Calculated properties

r²SCAN predicts that an O atom (bonded to 2 In and 1 Zn; 3.39 Å from the defect) at an O vacancy (charge 0; the missing O was bonded to 1 In and 3 Zn; nearest metals In at 1.4 Å, Zn at 1.7 Å, Zn at 2.1 Å, Zn at 2.4 Å and Ga at 3.7 Å) in a-InGaZnO4 model prepared by cooling at 270 K/ps (remark: such values missed their lab check; a learned potential made the glass) has a ¹⁷O quadrupole coupling constant (C_Q) of 4.34 MHz and an asymmetry parameter of the nuclear quadrupole interaction of 0.65.